Computed values

1. Ruddlesden–Popper Cs2PbI2Cl2: r²SCAN ΔE_f -1.67 eV/atom
2. CeCu2Si2 (I4/mmm, no. 139), spin-paired calculation: r²SCAN ΔE_f -0.59 eV/atom
3. bcc Sn (Im-3m, no. 229): r²SCAN ΔE_f 0.25 eV/atom [observed: Sn (grey, Fd-3m): formation enthalpy = -2.1 kJ/mol, or -0.0218 eV/atom (relative to white Sn)]
4. Pd2PtS6 (P-1, no. 2): HSE06+D3 ΔE_f -0.36 eV/atom
5. AlIrS3 (R3c, no. 161): r²SCAN ΔE_f -0.84 eV/atom
6. Lu(OH)2Br (P2_1/m, no. 11): r2SCAN+D4 ΔE_f -2.17 eV/atom
7. TlNbS3 (Pnma, no. 62): r2SCAN+rVV10 ΔE_f -0.92 eV/atom
8. TaPO2N2 (Cc, no. 9): r2SCAN+rVV10 ΔE_f -1.66 eV/atom
9. LuPdB (P6_3/mmc, no. 194): r²SCAN ΔE_f -0.46 eV/atom
10. Fe6PdInN2 (Fm-3m, no. 225): r²SCAN ΔE_f -0.04 eV/atom
11. Na2TcO3 (C2/m, no. 12), spin-paired calculation: r2SCAN+rVV10 ΔE_f -1.74 eV/atom
12. Hf2Ni2GeSi (P2_1/m, no. 11): r²SCAN ΔE_f -0.84 eV/atom